Compound; Symmetry; System; Functional; Remark; E_vac − E_CBM [eV]; measured
K2AgAuS2; C2/m; (010) surface, 12.6 Å film; DFT (LDA); -; 3.03; -
ZnSe (zinc selenide); R3m; (11-20)-oriented surface, 4.0 Å film; DFT-r2SCAN; -; 3.06; ZnSe (cubic, F-43m): electron affinity = 4.09 eV
(110)-oriented AuKRbAs surface; Ama2; 4.9 Å film; vdW-DF3-opt1; -; 2.40; -
At; Cmce; sheet, 1 layer; PBEsol+D3(BJ); -; 5.08; -
ordered WS1.5Te0.5; C2/m; 2D sheet, 1 layer; rVV10; doubtful; 4.43; -
(010)-oriented Ga3In2P2Sb3 surface; Cm; 4.2 Å film; HISS+SOC; -; 3.50; -
ZnSnTe2; -; V_{Te}[0] (next to 3 Sn) in a sheet, 36-atom cell; DFT-HSE06; doubtful; 5.00; -
Rb2TeO2F4; -; (110)-cut slab, about 10 Å thick ({10-10} on the underlying hexagonal axes); TASK; -; 1.40; -
CdTe (cadmium telluride); Pbca; (001)-oriented surface, 8.0 Å film; DFT-PBEsol; -; 3.79; CdTe (zinc blende, F-43m): electron affinity = 4.28 eV (300 K)
RhClI2; -; 2D sheet; HSE12s; -; 4.15; -
ZnO (zinc oxide); I4/m; (110)-oriented surface, 17.4 Å film; vdW-DF2; -; 5.02; ZnO (P63mc): electron affinity = 4.35 eV (approximate)
(100)-oriented HfCa2O4 surface; Pbam; 14.2 Å film; HISS; -; 2.99; -
Sc2Se3 (scandium(III) selenide); P2_1/m; (010)-oriented surface, 5.7 Å film; r²SCAN+D3(BJ)-ATM; -; 4.18; -
YSc4AlN6; C2/m; (100) surface, 9.5 Å film; DFT (LDA); -; 3.17; -
(100)-oriented Zn4CdSeTe4 surface; Imm2; 8.6 Å film; DFT-PBEsol; -; 3.61; -
(001)-oriented VSiO3 surface; C2/c; 5.0 Å film; DFT-r2SCAN; not the ground state; 4.02; -
(11-20)-oriented Hg2Cd2MgTe5 surface; R3m; 4.6 Å film; DFT-HSE06; -; 3.26; -
(100)-oriented Sr3AsBi surface; Pmmn; 7.2 Å film; DFT-PBEsol; -; 3.69; -
LiMgBN2; I-4m2; (100) surface, 15.1 Å film; rMS-RPBEl; -; 1.68; -
BaTa2O6; C2/m; (110) surface, 14.3 Å film; DFT (LDA); -; 2.59; -
(11-20)-oriented InScSe2 surface; R3m; 9.6 Å film; DFT-HSE06; -; 3.57; -
CrS2; R3m; sheet, 4 layers; DFT (LDA); doubtful; 5.20; -
(001)-oriented AuCsSe2S surface; C2/c; 3.5 Å film; DFT-HSE06; -; 2.34; -
RbScO2; -; (110) film, about 10 Å thick (on the ordered crystal's own axes); DFT-PBEsol; -; 1.53; -
(11-20)-oriented MgCa4Te5 surface; R-3m; 6.6 Å film; TASK; -; 1.79; -
RhBr3 (rhodium(III) bromide); C2/m; 2D sheet, 4 layers; HSE06+D3; -; 4.36; -
Mo2WS5Te; Cm; 2D sheet, 2 layers; HSE06+D3(BJ); doubtful; 3.57; -
(11-20)-oriented AgScTe2 surface; R3m; 6.3 Å film; DFT-PBEsol; -; 4.43; -
(100)-oriented Sc4YN5 surface; I4/m; 10.8 Å film; DFT-r2SCAN; -; 2.91; -
(10-10)-oriented CdPbSe2 surface; P6_3mc; 3.7 Å film; HSE06@PBE; -; 3.64; -
(001)-oriented TiZrMgO5 surface; C2/m; 10.2 Å film; WC; -; 3.76; -
Ag2Se (silver selenide); Pnma; (010)-oriented surface, 7.2 Å film; HISS+SOC; -; 4.54; -